DFT results

Mo on W's site next to interstitial H in 2H-WS2 (P63/mmc) (2H polytype, at the measured lattice, charge -1, atom: S with 2 W at 2.39 to 2.41 Å and 1 Mo at 2.41 Å, 2.4 Å from the defect) was studied in r2SCAN ΔSCF (remark: such values missed their lab check, which had only other elements), where its EB(S 2p) − EB(S 2p, perfect crystal) equals -0.62 eV, its S 2p BE shift due to initial-state effects, relative to the perfect lattice equals -0.54 eV and its final-state relaxation contribution to the S 2p BE shift from the perfect-lattice value equals -0.08 eV.
Within PBEsol ΔSCF on r2SCAN geometries, Li on Ga's site next to S on O's site in β-Ga2O3 (C2/m) (charge +2, on the Ga site with 6 O at 1.94 to 2.07 Å and the O site with 4 Ga at 1.87 to 2.07 Å, atom: S with 2 O at 1.60 Å, 1 Li at 2.30 Å and 1 Ga at 2.41 Å, part of the defect) (remark: such values missed their lab check, which had only other elements) is found to have a ΔEB(S 2p) relative to S_O (q = 0) of 4.82 eV.
Within HSE06 ΔSCF on r2SCAN geometries, S on N's site next to S on N's site in BN (F-43m) (charge 0, atom: S with 4 B at 1.77 to 2.23 Å, part of the defect) (remark: such values missed their lab check, which had only other elements) is found to have a ΔEB(S 2p) relative to S_N (q = +1) of -2.11 eV.